Computed values

crystal; symmetry; method; remark; largest site-resolved magnetic moment [μB]; magnetisation μ0M [T]; ferromagnetic stabilization energy relative to the lowest competing magnetic order [meV per magnetic atom]
CrMoO4; Cmmm; r²SCAN; -; 2.33; 0.00; -32
Ho7FeNi8Sb8; F-43m; r²SCAN; 4f moments left out; 3.43; 0.00; -10